First-principles data

BeCu₂GeTe₄ in #82 by HSE06 => magnetization M 0.00 μB/atom
Ba6CeO8 in Fm-3m by r2SCAN => magnetization M 0.00 μB/atom
BCu₂InS₄ in #82 by r2SCAN => magnetization M 0.00 μB/atom
CuS₃Sb in #14 by HSE06 => magnetization M 0.00 μB/atom
ordered Cd₀.₅Zn₀.₅SiAs₂ in #82 by r2SCAN+rVV10 => magnetization M 0.00 μB/atom
C-type scandium oxide by PBE0 => magnetization M 0.00 μB/atom
Ge₂O₆Sn in #60 by r2SCAN+rVV10 => magnetization M 0.00 μB/atom
As₃Y₄ in #166 by r2SCAN+D4 => magnetization M 0.00 μB/atom
Al₃C₆Nb₄ in #194 by r2SCAN => magnetization M 0.00 μB/atom
Al₃CoTa₂ in #166 by r2SCAN => magnetization M 0.00 μB/atom
Er3GaS6 in Cmc21 by r2SCAN (remark: 4f moments left out) => magnetization M 0.00 μB/atom
B₄MnZr in #55 by revTPSS => magnetization M 0.00 μB/atom
AsLaS in #62 by r2SCAN+rVV10 => magnetization M 0.00 μB/atom
O₆PbTeTi in #149 by r2SCAN => magnetization M 0.00 μB/atom
N₂ZnZr in #122 by r2SCAN => magnetization M 0.00 μB/atom
Hf6CoAl2 in P-62m by r2SCAN => magnetization M 0.00 μB/atom
Na3Ti2Si2O8(PO4) in Cc by r2SCAN+rVV10 => magnetization M 0.00 μB/atom
lanthanum borogermanate stillwellite in #144 by r2SCAN+rVV10 => magnetization M 0.00 μB/atom
ClMoO₄Sm in #12 by r2SCAN+rVV10 (remark: 4f moments left out) => magnetization M 0.00 μB/atom
mariinskite (beryllium chromite) by r2SCAN => magnetization M 0.00 μB/atom
F₆InNb in #148 by r2SCAN => magnetization M 0.00 μB/atom
Nb₂O₈Sr₃ in #166 by r2SCAN => magnetization M 0.00 μB/atom
Sb2TeCl in R-3m by r2SCAN+rVV10 => magnetization M 0.00 μB/atom
AlLa₂Zn₅ in #63 by r2SCAN => magnetization M 0.00 μB/atom